First-principles data

Q: What does r2SCAN give for a Ga atom (bonded to 4 O; 2.04 Å from the defect) at an O vacancy (charge +2; the missing O was bonded to 1 In, 1 Ga and 2 Zn; nearest metals Zn at 1.9 Å, Ga at 2.0 Å, Zn at 2.4 Å, In at 2.5 Å and Ga at 3.2 Å) in amorphous form of InGaZnO<sub>4</sub> (remark: such values missed their lab check; a learned potential made the glass)?
A: The quadrupole coupling C_Q of ⁷¹Ga is 30.8 MHz and the field-gradient asymmetry η is 0.29.

Q: What does r2SCAN with semicore states give for a Ga atom (bonded to 4 O at 1.81 to 1.89 Å) in non-crystalline In–Ga–Zn oxide with [In]:[Ga]:[Zn] = 3:2:1 (defect-free, quenched sample 8) (remark: such values missed their lab check; a learned potential made the glass)?
A: The quadrupole coupling C_Q of ⁷¹Ga is 15.5 MHz.

Task: estimate the HSE06 on r2SCAN geometries result for a Ga atom (neighbours O at 1.83, 1.85, 1.86 and 1.87 Å; nearest metal Ga at 2.81 Å; 2.18 Å from the defect) at an O vacancy (charge +2; the missing O was bonded to 2 Ga and 1 Zn; nearest metals Ga at 2.0 Å, Zn at 2.2 Å, Ga at 2.2 Å, Ga at 2.9 Å and Ga at 2.9 Å) in amorphous In-Ga-Zn oxide (In:Ga:Zn = 1:3:2) (remark: such values missed their lab check; a learned potential made the glass).
Answer: quadrupole coupling C_Q of ⁷¹Ga 20.1 MHz and field-gradient asymmetry η 0.27

Task: estimate the LAK on r2SCAN geometries result for a Ga atom (bonded to 4 O at 1.83 to 1.91 Å) in non-crystalline In–Ga–Zn oxide with [In]:[Ga]:[Zn] = 2:1:2 (defect-free, quenched sample 6) (remark: such values missed their lab check; a learned potential made the glass).
Answer: quadrupole coupling C_Q of ⁷¹Ga -14.1 MHz

Task: estimate the LAK on r2SCAN geometries result for a Ga atom (bonded to 4 O; 3.79 Å from the defect) at an O vacancy (charge 0; the missing O was bonded to 2 Ga and 1 Zn; nearest metals Ga at 1.6 Å, Zn at 1.7 Å, Ga at 2.8 Å, Zn at 3.0 Å and Ga at 3.2 Å) in a-Ga-Zn-O (cation ratio Ga:Zn = 1:1) (remark: such values missed their lab check; a learned potential made the glass; the sign means little, as η is near 1).
Answer: quadrupole coupling C_Q of ⁷¹Ga 13.7 MHz

Q: What does HSE06 on r2SCAN geometries give for a Ga atom (bonded to 5 O; 3.26 Å from the defect) at interstitial H (charge -1; as H on metal; nearest metals Ga at 1.5 Å, Zn at 2.4 Å, Ga at 2.5 Å, Ga at 2.9 Å and Ga at 3.3 Å) in a-Ga-Zn-O (cation ratio Ga:Zn = 2:1) (remark: such values missed their lab check; a learned potential made the glass; usually not the lowest form at this charge)?
A: The quadrupole coupling C_Q of ⁷¹Ga is 19.3 MHz.

Q: What does r2SCAN with semicore states give for a Ga atom (bonded to 4 O at 1.82 to 1.87 Å) (the higher in coupling of 2 such) in amorphous form of Ga<sub>2</sub>O<sub>3</sub> (defect-free, quenched sample 8) (remark: such values missed their lab check; a learned potential made the glass; the sign means little, as η is near 1)?
A: The quadrupole coupling C_Q of ⁷¹Ga is 21.5 MHz.

Task: estimate the HSE06 on r2SCAN geometries result for a Ga atom (bonded to 5 O; to 4 O without the defect; 2.44 Å from the defect) at interstitial H (charge -1; as a hydroxyl; nearest metals Ga at 2.4 Å, Ga at 2.6 Å, Zn at 2.7 Å, Ga at 3.0 Å and Ga at 3.2 Å) in a-Ga-Zn-O (cation ratio Ga:Zn = 5:1) (remark: such values missed their lab check; a learned potential made the glass; metals trap two of the electrons; includes a lasting rearrangement of the glass).
Answer: quadrupole coupling C_Q of ⁷¹Ga 10.3 MHz

Q: What does r2SCAN give for a Ga atom (bonded to 5 O; 2.66 Å from the defect) at an O vacancy with one H 3.6 Å away (charge -1; as H on metal; the missing O was bonded to 1 In, 2 Ga and 1 Zn; the metals nearest to the vacant site are Ga at 1.3 Å, In at 1.7 Å, Zn at 2.7 Å, Ga at 3.1 Å and Zn at 3.3 Å) in non-crystalline In–Ga–Zn oxide with [In]:[Ga]:[Zn] = 2:1:3 (remark: such values missed their lab check; a learned potential made the glass; metals trap two of the electrons, and in HSE06 such forms are almost never as stable as charge +1)?
A: The quadrupole coupling C_Q of ⁷¹Ga is 25.2 MHz and the field-gradient asymmetry η is 0.29.

Task: estimate the LAK on r2SCAN geometries result for a Ga atom (bonded to 5 O; 3.70 Å from the defect) at an O vacancy (charge 0; the missing O was bonded to 3 In and 1 Zn; nearest metals In at 2.0 Å, Zn at 2.4 Å, In at 2.5 Å, In at 2.5 Å and In at 3.0 Å) in amorphous In-Ga-Zn oxide (In:Ga:Zn = 1:3:6) (remark: such values missed their lab check; a learned potential made the glass; it may ionize in a larger cell).
Answer: quadrupole coupling C_Q of ⁷¹Ga -25.6 MHz

Q: What does r2SCAN give for a Ga atom (bonded to 4 O; 3.63 Å from the defect) at interstitial H (charge -1; as a hydroxyl; nearest metals Ga at 2.4 Å, Zn at 2.5 Å, In at 2.6 Å, In at 2.8 Å and In at 2.9 Å) in non-crystalline In–Ga–Zn oxide with [In]:[Ga]:[Zn] = 3:1:1 (remark: such values missed their lab check; a learned potential made the glass; it may ionize in a larger cell; metals trap two of the electrons, and in HSE06 such forms are almost never as stable as charge +1; includes a lasting rearrangement of the glass)?
A: The quadrupole coupling C_Q of ⁷¹Ga is -21.0 MHz and the field-gradient asymmetry η is 0.38.

Q: What does LAK on r2SCAN geometries give for a Ga atom (bonded to 4 O at 1.84 to 1.87 Å) in a-In-Ga-O (cation ratio In:Ga = 1:2) (defect-free, quenched sample 5) (remark: such values missed their lab check; a learned potential made the glass)?
A: The quadrupole coupling C_Q of ⁷¹Ga is -18.3 MHz.

Q: What does LAK on r2SCAN geometries give for a Ga atom (bonded to 5 O; 3.56 Å from the defect) at an O vacancy holding one H (charge -1; as H on metal; the missing O was bonded to 4 Ga; nearest metals Ga at 1.4 Å, Ga at 1.8 Å, Ga at 2.3 Å, Ga at 2.5 Å and Ga at 3.3 Å) in a-In-Ga-O (cation ratio In:Ga = 1:5) (remark: such values missed their lab check; a learned potential made the glass; it may ionize in a larger cell; metals trap two of the electrons, and in HSE06 such forms are almost never as stable as charge +1; the sign means little, as η is near 1)?
A: The quadrupole coupling C_Q of ⁷¹Ga is -22.8 MHz.

Q: What does HSE06 on r2SCAN geometries give for a Ga atom (bonded to 4 O; 3.27 Å from the defect) at interstitial H (charge +1; as a hydroxyl; nearest metals Ga at 2.3 Å, Ga at 2.6 Å, In at 2.7 Å, Ga at 2.8 Å and In at 3.0 Å) in non-crystalline In–Ga–Zn oxide with [In]:[Ga]:[Zn] = 1:2:1 (remark: such values missed their lab check; a learned potential made the glass)?
A: The quadrupole coupling C_Q of ⁷¹Ga is 24.6 MHz.

Task: estimate the r2SCAN with semicore states result for a Ga atom (bonded to 4 O at 1.81 to 1.85 Å) in amorphous In-Ga-Zn oxide (In:Ga:Zn = 1:4:1) (defect-free, quenched sample 6) (remark: such values missed their lab check; a learned potential made the glass).
Answer: quadrupole coupling C_Q of ⁷¹Ga 22.1 MHz

Task: estimate the r2SCAN result for a Ga atom (bonded to 4 O; 3.98 Å from the defect) at an O vacancy with one H 3.7 Å away (charge -1; as H on metal; the missing O was bonded to 1 In, 1 Ga and 2 Zn; the metals nearest to the vacant site are Zn at 1.6 Å, In at 2.0 Å, In at 2.2 Å, Zn at 2.3 Å and Ga at 3.0 Å) in non-crystalline In–Ga–Zn oxide with [In]:[Ga]:[Zn] = 4:2:3 (remark: such values missed their lab check; a learned potential made the glass; it may ionize in a larger cell; metals trap two of the electrons, and in HSE06 such forms are almost never as stable as charge +1).
Answer: quadrupole coupling C_Q of ⁷¹Ga -14.0 MHz and field-gradient asymmetry η 0.89